Simulation summary

According to HSE06 with spin–orbit coupling, NaZn4As3 (R-3m) has a undoped carriers of each sign (600 K) of 8e+16 per cm³ and a undoped carriers of each sign (900 K) of 1.4e+18 per cm³.
According to HSE06 with spin–orbit coupling, BaPtAs (P213) has a undoped carriers of each sign (300 K) of 3.3e+20 per cm³, a undoped carriers of each sign (600 K) of 4.5e+20 per cm³ and a undoped carriers of each sign (900 K) of 6.4e+20 per cm³.
At the HSE06 with spin–orbit coupling level, Sr2ZnSbP (Cmc21) shows a undoped carriers of each sign (300 K) of 5.9e+13 per cm³, a undoped carriers of each sign (600 K) of 7.3e+16 per cm³ and a undoped carriers of each sign (900 K) of 1e+18 per cm³.
According to HSE06 with spin–orbit coupling, Ti2TlC (P63/mmc) has a undoped carriers of each sign (300 K) of 9.2e+21 per cm³, a undoped carriers of each sign (600 K) of 9.2e+21 per cm³ and a undoped carriers of each sign (900 K) of 9.2e+21 per cm³.
According to r2SCAN with spin–orbit coupling, TiS2 (R-3m) (remark: The undoped crystal's own electrons and holes change the coefficient by 10 μV/K or more up to 10¹⁹ per cm³ at 300 K, up to 10²⁰ at 600 K and up to 10²⁰ at 900 K, and the second set's often at heavier doping and lower temperature too. Those values hang on the gap, and on giving electrons and holes the same relaxation time. r2SCAN usually makes a gap too narrow. HSE06 gives these bands a gap of 0.61 eV) has a undoped carriers of each sign (300 K) of 1.8e+18 per cm³, a undoped carriers of each sign (600 K) of 2.3e+19 per cm³ and a undoped carriers of each sign (900 K) of 7.5e+19 per cm³.
According to HSE06 with spin–orbit coupling, monoclinic germanium monosulfide (P21/m) has a undoped carriers of each sign (300 K) of 5.9e+14 per cm³, a undoped carriers of each sign (600 K) of 1.7e+17 per cm³ and a undoped carriers of each sign (900 K) of 1.5e+18 per cm³.
According to HSE06 with spin–orbit coupling, D024 HfPd3 (P63/mmc) has a undoped carriers of each sign (300 K) of 1.3e+21 per cm³, a undoped carriers of each sign (600 K) of 1.3e+21 per cm³ and a undoped carriers of each sign (900 K) of 1.4e+21 per cm³.
At the r2SCAN with spin–orbit coupling level, FeAl3 (P42/mnm) (remark: The undoped crystal's own electrons and holes change the coefficient by 10 μV/K or more up to 10¹⁸ per cm³ at 300 K, up to 10¹⁹ at 600 K and up to 10²⁰ at 900 K, and the second set's often at heavier doping and lower temperature too. Those values hang on the gap, and on giving electrons and holes the same relaxation time. HSE06 gives these bands a gap of 0.65 eV) shows a undoped carriers of each sign (300 K) of 2.1e+17 per cm³, a undoped carriers of each sign (600 K) of 9.8e+18 per cm³ and a undoped carriers of each sign (900 K) of 5.3e+19 per cm³.
At the HSE06 with spin–orbit coupling level, vacancy-ordered double perovskite cesium hexaiodotellurate shows a undoped carriers of each sign (900 K) of 1.1e+16 per cm³.
According to r2SCAN with spin–orbit coupling, orthorhombic Ru2Ge3 (Pbcn) (remark: The undoped crystal's own electrons and holes change the coefficient by 10 μV/K or more up to 10¹⁸ per cm³ at 600 K and up to 10¹⁹ at 900 K, and the second set's often at heavier doping and lower temperature too. Those values hang on the gap, and on giving electrons and holes the same relaxation time. In the DFT code and without spin-orbit coupling, HSE06 gives these bands a gap of 0.87 eV) has a undoped carriers of each sign (300 K) of 8.5e+14 per cm³, a undoped carriers of each sign (600 K) of 4.1e+17 per cm³ and a undoped carriers of each sign (900 K) of 4.8e+18 per cm³.
According to HSE06 with spin–orbit coupling, β-LiAl (Fd-3m) has a undoped carriers of each sign (300 K) of 4e+20 per cm³, a undoped carriers of each sign (600 K) of 4.6e+20 per cm³ and a undoped carriers of each sign (900 K) of 5.4e+20 per cm³.
According to HSE06 with spin–orbit coupling, monoclinic Ba3Al2P4 (C2/c) has a undoped carriers of each sign (900 K) of 2.8e+15 per cm³.
At the r2SCAN with spin–orbit coupling level, cubic In4As3P (P-43m) (remark: The undoped crystal's own electrons and holes change the coefficient by 10 μV/K or more up to 10¹⁸ per cm³ at 600 K and up to 10¹⁹ at 900 K, and the second set's often at heavier doping and lower temperature too. Those values, of which some even have their sign reversed, hang on the gap, and on giving electrons and holes the same relaxation time. r2SCAN usually makes a gap too narrow. HSE06 gives these bands a gap of 0.57 eV) shows a undoped carriers of each sign (300 K) of 5.2e+15 per cm³, a undoped carriers of each sign (600 K) of 2.7e+17 per cm³ and a undoped carriers of each sign (900 K) of 1.4e+18 per cm³.
At the HSE06 with spin–orbit coupling level, monoclinic As2Se3 (P21/c) shows a undoped carriers of each sign (900 K) of 1.4e+15 per cm³.
According to r2SCAN with spin–orbit coupling, trigonal Mg3Ta6O11 (P-3m1) (remark: The undoped crystal's own electrons and holes change the coefficient by 10 μV/K or more up to 10¹⁹ per cm³ at 600 K and up to 10²⁰ at 900 K, and the second set's often at heavier doping and lower temperature too. Those values, of which some even have their sign reversed, hang on the gap, and on giving electrons and holes the same relaxation time. r2SCAN usually makes a gap too narrow. HSE06 gives these bands a gap of 1.17 eV) has a undoped carriers of each sign (300 K) of 4.7e+15 per cm³, a undoped carriers of each sign (600 K) of 2e+18 per cm³ and a undoped carriers of each sign (900 K) of 2e+19 per cm³.
At the HSE06 with spin–orbit coupling level, MgInGaTe4 (I-4) shows a undoped carriers of each sign (900 K) of 8e+14 per cm³.